Simulation summary

Task: estimate the r2SCAN on HSE06 geometries result for a complex of a tungsten-for-hafnium substitution and a strontium-for-hafnium substitution in monoclinic hafnium(IV) oxide (charge state -2, total spin 1, approximate point group C1).
Answer: net spin magnetization summed over all Hf sites 0.10 electrons, net spin magnetization summed over all O sites 0.46 electrons, net spin magnetization summed over all Sr sites 0.00 electrons and net spin magnetization summed over all W sites 1.44 electrons